First-principles data

With r2SCAN, we obtain for Na on an interstitial site at the Shockley partial with a 30° angle between Burgers vector and dislocation line in germanium (Ge) in Fd-3m (Burgers vector 1/6⟨112⟩, line along ⟨110⟩, glide plane (111), core structure: glide set, with its core atoms paired along the line, one defect per 16.1 Å of line) a distance from Na to its nearest atom (at the core, charge +1) of 2.86 Å, a Löwdin charge of Na (at the core, charge +1) of 0.78 e, a distance of its best site from the core's centre (charge +1) of 1.1 Å and an excess Voronoi volume of its best site in the clean core (charge +1) of 3.4 %.